First-principles data

- monoclinic hafnium dioxide (space group P2₁/c, no. 14), scandium-tungsten pair (Sc_{Hf}–W_{Hf}), charge 0, spin 1/2, about C1 symmetry, nucleus: Hf with 7 O at 2.04 to 2.23 Å, 3.42 Å from the atom with the most spin: hybrid DFT (HSE06) (remark: hardly checked against measurements for such a metal; the isotropic part lacks core polarization) A_iso(¹⁷⁷Hf) 24.8 MHz, ¹⁷⁷Hf anisotropic hyperfine parameter b (A∥ = a + 2b) 0.93 MHz